Simulation summary

compound	symmetry	case	method	remark	result
clean RuAl(110)	-	ordered monolayer of the phosphonic acid C6H7O3P (R-PO(OH)2 → RPO3H* + ½ H2, R = phenyl), 3.19 molecules per nm², 2 per cell	rev-vdW-DF2	this kind of calculation missed its lab check; r2SCAN+rVV10's magnetism here may be an artefact; such tilts were far too large; a ring has leant over, and binds through its carbons	mean polar angle of the tail axes w.r.t. the surface normal 70.5 deg
α-cristobalite SiO2(101) with 4.9 single silanols per nm²	-	band of the Si-O stretch of OH bonded to Si (mixed with the motion of the slab's own bonds; the lower in wavenumber of 2 such; one mode per cell) at the reacting site before the step O-HfCl3* + H2O2 → O-HfCl2(OOH)* + HCl (earlier: HfCl4 binds at O-H and loses Cl as HCl), 1.6 nm² cell	HSE06-D3(BJ)	not checked against measurements	I$_{IR}$ per cell (E ⊥ surface) 29 km/mol
Nb$_{4}$N$_{3}$	I4/mmm, no. 139	silicon diffusion via vacancies, on Nb's site, paired with a vacancy of Nb	optB86b-vdW on r²SCAN geometries	not checked against measurements	solute–vacancy binding energy (positive = attractive) 0.64 eV
a-InGaO (In:Ga = 3:1)	-	O atom (neighbours Ga at 1.98 Å (which has 4 O), Ga at 2.08 Å (5 O), In at 2.24 Å (5 O), In at 2.29 Å (5 O); 2.19 Å from the defect) at an O vacancy (charge +2; the missing O was bonded to 2 In and 1 Ga; nearest metals In at 2.3 Å, Ga at 2.3 Å, In at 2.4 Å, Ga at 3.2 Å and In at 3.4 Å)	HSE06 on r²SCAN geometries	such values missed their lab check; a learned potential made the glass; includes a lasting rearrangement of the glass	¹⁷O quadrupolar coupling constant C_Q -2.43 MHz; quadrupolar asymmetry 0.75
O vacancy with added H and F near the interface of SiO2 on the polar faces of 4H-SiC	-	0.9 Å into the amorphous SiO2 from interface 1, the Si face, (0001), of 4H-SiC against SiO2	hybrid DFT (HSE06)	one site in one model; not checked against measurements	passivation energy relative to free H and F atoms (positive for binding), charge state +2 unchanged 8.59 eV; passivation energy relative to free H and F atoms (positive for binding), charge state +1 unchanged 7.23 eV; binding energy (positive if bound) relative to a free H atom and a free F atom (Fermi level at the VBM of 4H-SiC) 8.59 eV
ordered Ga$_{0.875}$Al$_{0.125}$As	F$\bar{4}$3m, no. 216	aluminum-site gold, an ordered alloy	DD-RSH-CAM	may be too deep	zero-phonon line for hole capture in charge state -2 0.91 eV; relaxation energy for hole capture in charge state -2 0.12 eV; mean phonon energy ħω for hole capture at q = -2 24 meV; HR factor S, lower limit (h⁺ capture, charge state -2) 4.8; ΔE$_{b}$ (classical, nonradiative hole capture, q = -2) 1.37 eV; PL peak position for radiative hole capture by the -2 charge state 0.80 eV
Ni$_{2}$Si	Pnma, no. 62	Ar bound to the Ni vacancy, the lowest of the inequivalent Ni sites, Ar next to 10 Ni and 6 Si	DFT (r2SCAN)	rough, from a coarse k-mesh	trace of the relaxation volume tensor 15.0 Å3
alpha-Al$_{2}$O$_{3}$	-	aluminum-site carbon paired with an oxygen monovacancy, net spin 0 μB at charge +1 and 1 μB at charge 0, in a metastable form at charge 0	DFT (r2SCAN)	one charge is never the lowest (negative U); such values missed their lab check	emission FWHM at 0 K for electron capture in charge state +1 0.82 eV; luminescence band width at 0 K for capture of a hole by the defect with charge 0 0.81 eV
reaction of the HF$_{2}$⁻ anion with VO(OH)$_{2}$–OVO(OH)$_{2}$ (model compound for V$_{2}$O$_{5}$) that cleaves the V–O linkage in water	-	3 further explicit waters, etchant at 1 mol/L, a path on which the metal first binds the new group	B3LYP-D4/C-PCM	this method missed its lab check; the metal has fewer neighbors than in many solids, so may react far more easily than its film; the metal may hold too few waters; ωB97M-V's barriers on metals are below measured ones; forms with a further bridge, which can be much lower, were left out	rise in G at 25 °C evaluated between the same two points as the ωB97M-V barrier 30.9 kJ/mol
gaseous InMe(NiPr2)	-	name: (diisopropylamido)(methyl)indium	G0W0@ωB97X-D3(BJ)//ωB97X-D3(BJ)	not checked against measurements	binding energy of the occupied level numbered 13 from the HOMO, degenerate sets counted once 14.1 eV; binding energy of the occupied level numbered 14 from the HOMO, degenerate sets counted once 14.5 eV; binding energy of the occupied level numbered 15 from the HOMO, degenerate sets counted once 14.8 eV; binding energy of the occupied level numbered 16 from the HOMO, degenerate sets counted once 15.6 eV; binding energy of the occupied level numbered 17 from the HOMO, degenerate sets counted once 16.0 eV; binding energy of the occupied level numbered 18 from the HOMO, degenerate sets counted once 18.2 eV
amorphous GeSe2	-	reaction Se-Se + HCl → Se-Cl + H-Se of one molecule with one Se-Se bond, lowest found in a search over such bonds	rev-vdW-DF2 on r²SCAN+rVV10 geometries	the same calculation in r2SCAN+rVV10 missed its lab check on reaction energies; a learned potential made the glass; the attacked bond doesn't fully break	energy of reaction from the separated gas molecule and glass, negative when energetically favored 0.11 eV
bare Si(001)-2×1 surface	-	reaction C (second layer) + Si (top layer) → C (top layer) + Si (second layer) (direct exchange between the top two layers; the two bonded atoms swap places directly, with no adatom or vacancy to help), 2.36 nm² cell	RPBE//r²SCAN+rVV10	not checked against measurements; a bare dimer is flat rather than buckled in some state; the reference surface relaxed to a lower form	reaction energy (ΔE$_{rxn}$) -0.33 eV
Re	P6$_{3}$/mmc, no. 194	nitrogen interstitial defect, under 1 bar each of NH3 and H2, if no compound forms	PBEsol on rescaled r²SCAN geometries	the same calculation in r2SCAN missed its lab check on heats of solution	base-10 logarithm of the solid solubility of nitrogen at 100 °C in atoms per matrix atom -11.1; base-10 logarithm of the solid solubility of nitrogen at 400 °C in atoms per matrix atom -5.7; base-10 logarithm of the solid solubility of nitrogen at 800 °C in atoms per matrix atom -2.9
a-GaZnO (Ga:Zn = 1:1)	-	O atom (neighbours Ga at 1.84 Å (which has 4 O), Ga at 1.85 Å (4 O), Ga at 2.01 Å (5 O)), defect-free, quenched sample 4	r²SCAN ΔSCF	not checked against measurements; a learned potential made the glass	XPS chemical shift ΔE$_{b}$ of the O 1s level relative to its mean in the defect-free film 0.39 eV
In_Hf near the a-HfO$_{2}$/a-InGa$_{3}$Zn$_{2}$O$_{8}$ interface	-	0.4 Å into the amorphous HfO2 from interface 1, at a site bonded to 6 O	hybrid DFT (HSE06)	one site in one model; involves a charge at which the stack's own anions bond to each other; not converged with the cell's size; this method missed its lab check	Fermi level above the amorphous InGa$_{3}$Zn$_{2}$O$_{8}$ VBM at which charge states +1 and -1 have equal formation energy 1.79 eV; separation between the amorphous InGa$_{3}$Zn$_{2}$O$_{8}$ conduction-band edge and the +1/-1 trap level, E$_{C}$ − E$_{t}$ 1.07 eV; Fermi level above the amorphous HfO$_{2}$ VBM at which charge states +1 and -1 have equal formation energy 1.24 eV; separation between the amorphous HfO$_{2}$ conduction-band edge and the +1/-1 trap level, E$_{C}$ − E$_{t}$ 4.32 eV
a-InZnO (In:Zn = 1:2)	-	Zn atom (neighbours O at 1.83, 1.88 and 1.99 Å; nearest metal Zn at 2.88 Å; 2.19 Å from the defect) at an O vacancy (charge +2; the missing O was bonded to 2 In and 1 Zn; nearest metals In at 2.1 Å, Zn at 2.2 Å, In at 2.3 Å, Zn at 2.6 Å and Zn at 3.2 Å)	LAK on r²SCAN geometries	such values missed their lab check; a learned potential made the glass	⁶⁷Zn quadrupole coupling constant (C_Q) 51.0 MHz; quadrupolar asymmetry 0.62
MgZnO2	Pmc21	Mo on Mg's site, an ordered alloy	DD-RSH-CAM	-	ZPL energy for electron capture by the +3 charge state 3.53 eV; relaxation energy for electron capture in charge state +3 1.37 eV; average vibrational quantum for electron capture by a centre of charge +3 91 meV; lower-bound estimate of the Huang–Rhys parameter S for electron trapping in charge state +3 15.1; classical electron capture barrier for charge state +3 0.85 eV; peak emission energy E$_{em}$ for electron capture at charge +3 (if radiative) 2.16 eV
a-GaZnO (Ga:Zn = 1:2)	-	Ga atom (with a share of the trapped electrons; neighbours O at 1.90, 1.91 and 1.94 Å; nearest metal Zn at 2.44 Å; 2.34 Å from the defect) at interstitial H (charge -1; as a hydroxyl; nearest metals Ga at 2.3 Å, Ga at 2.5 Å, Ga at 2.5 Å, Zn at 3.0 Å and Zn at 3.5 Å)	DFT (r2SCAN)	not checked against measurements; a learned potential made the glass; metals trap two of the electrons, and in HSE06 such forms are almost never as stable as charge +1; without the cell's charged background, about 0.2 eV higher per unit of positive charge; with the core hole its sign may differ	initial-state Ga 1s core-level shift (CLS) from the mean Ga binding energy in the defect-free film -0.40 eV; initial-state Ga 1s core-level binding energy shift relative to the same atom in the defect-free structure -0.21 eV
clean GaAs(110) surface with an adsorbed Nb_3 cluster	-	lowest form found, unreacted with the surface	DFT (PBEsol)	the same calculation in r2SCAN+rVV10 missed its lab check; an atom lies within the surface; the program warned about an electronic state; the flat form isn't level	E$_{bind}$ per atom, free-atom reference (positive = stable) 6.50 eV
HfF$_{4}$ (100) surface	-	ligand transfer F* + SiI4 → I* + SiFI3, which hands I to a top Hf atom (originally bonded to 6 F), 1.52 nm² cell	ωB97M-V//r²SCAN+rVV10	not checked against measurements	adsorption energy of the reactant in the initial state, negative when bound -0.73 eV; reaction energy from the separated reactants to the adsorbed products, before desorption -0.78 eV; ΔE$_{r}$ between separated reactants and separated products, surface in its lowest-lying structure found -0.19 eV
Ti$_{2}$AlN	P6$_{3}$/mmc, no. 194	Cl bound to the N vacancy, Cl next to 6 Ti, including the vacancy's formation, Cl taken from Cl2 gas, removed N referred to the pure element	PBEsol on rescaled r²SCAN geometries	not checked against measurements	solution energy E$_{sol}$ excluding zero-point energy 4.33 eV; solution energy including r2SCAN zero-point energy 4.38 eV
formation of IrCl(CO)$_{2}$* and CO* from IrCl(CO)$_{3}$* on iridium (111) precovered with CH$_{3}$ at an areal density of 5.8 × 10¹⁴ cm⁻²	-	1.03 nm² cell	harmonic transition-state theory on RPBE//rev-vdW-DF2	an adsorbed state may be short-lived; the saddle has no imaginary mode on a rigid slab; the layer rearranges into a higher form than its reference, and a lower one may exist; may be too fast, as any rise to the separated fragments isn't counted; the reactant is unbound in this method, so this means little	log10(k$_{1}$/s⁻¹), forward step, T = 200 °C 9.2; log10(k$_{1}$/s⁻¹), forward step, T = 300 °C 9.8; log10(k$_{1}$/s⁻¹), forward step, T = 400 °C 10.3
an O vacancy near the interface of amorphous Al2O3 on ZnO(11-20)	-	2.4 Å into the ZnO from interface 2, at a site bonded to 4 Zn	DFT (r2SCAN)	one site in one model; shallow levels aren't counted	q(E$_{F}$ = E$_{VBM}$), ZnO 2 e; stable charge state for the Fermi level at the ZnO conduction band minimum 0.00 e
Si(100)-(2×1), with one F on each dimer atom	-	Ru atom (in O2Ru; bonded to 2 O, and to 2 Si of the surface) of reacted RuO4 (split into O2Ru (on Si) and 2 × O (on Si)), coverage 0.85 per nm²	HSE06 ΔSCF on r²SCAN+rVV10 geometries	its lab check passed, but had no case like this; its calibration, in a metal, may not carry over; other products may be lower; less sure, as electrons probably drifted into a level that the hole pulls down; less sure for a transition metal in a compound	Ru 3d5/2 binding energy (referenced to the vacuum level of the adsorbate-free surface, calibrated to one measured line) 288.67 eV
zinc-blende CdS	-	cadmium-site barium, with the pure elements as reservoirs	r²SCAN with HSE06 band edges	not converged with the cell's size; not checked against measurements	formation energy ΔE$_{f}$ with the Fermi level at the center of the bandgap -2.00 eV; equilibrium charge state for a mid-gap Fermi level 0.00 e
GaP	-	gallium-site arsenic, charge -1, spin 1/2, about C3v symmetry, nucleus: P with 3 Ga at 2.32 Å, 3.17 Å from the atom with the most spin	PBEsol on HSE06 geometries	a mean over unlike nuclei or directions	integrated spin magnetization in the atom's Voronoi volume 0.035 electrons
cubic diamond (C)	-	substitutional gold dopant, charge -2, spin 1/2, about Cs symmetry, nucleus: C with 4 C at 1.49 to 1.57 Å, 1.49 Å from the atom with the most spin, mean of 2 alike	PBEsol on HSE06 geometries	-	¹³C isotropic hyperfine parameter a$_{iso}$ -11.8 MHz; axial component b of the carbon-13 hyperfine tensor (A∥ = a + 2b) -0.64 MHz; integrated spin magnetization in the atom's Voronoi volume 0.004 electrons
aqueous cleavage of the Si-O bond of Si(CH3)(OH)2-OH (a cluster model of a low-k organosilicate) by OH⁻	-	3 further explicit waters, etchant at 1 mol/L, associative path	PBE0-D3(BJ)/SMD//B3LYP-D4	this method missed its lab check	maximum Gibbs energy rise from the reactants or any minimum to a later transition state at 25 °C 54.5 kJ/mol; log₁₀(k$_{TST}$/s⁻¹) per bond (25 °C, [etchant] = 1 M) 3.3
a-InGaO (In:Ga = 2:1)	-	O atom (bonded to 2 In and 2 Ga at 1.94 to 2.38 Å), defect-free, quenched sample 6	r²SCAN with semicore states	such values missed their lab check; a learned potential made the glass	¹⁷O quadrupolar coupling constant C_Q 3.40 MHz
a-La$_{2}$O$_{3}$/a-HfO$_{2}$ interface with a nearby oxygen vacancy	-	4.5 Å into the amorphous La2O3 from interface 2, at a site bonded to 4 La, Fermi level at the VBM of amorphous La2O3, against O2 molecules	DFT (r2SCAN)	one site in one model; not converged with the cell's size; a lower structure may be missing; not checked against measurements	E$_{f}$ (q = +2) 0.98 eV
decomposition of the NiN adsorbate to Ni and N adatoms on aluminum-terminated NiAl(100)	-	-	r²SCAN+rVV10//rev-vdW-DF2	the same calculation in rev-vdW-DF2 missed its lab check	reaction barrier measured from the adsorbed reactant 0.22 eV
Mg-Hf co-doped wurtzite Al$_{0.75}$Sc$_{0.25}$N with 4.17% Mg and 4.17% Hf on the cation sites	-	stress-free, one quasi-random Al32Sc12Hf2Mg2N48 cell, uniform polarization reversal through the layered hexagonal structure	DFT (LDA)	the same calculation in r2SCAN+rVV10 missed its lab check; real films switch at far lower fields	intrinsic coercive field for forward switching, from the steepest slope of the energy path 9.0 MV/cm; intrinsic E$_{c}$ from the steepest slope of the path (backward) 8.0 MV/cm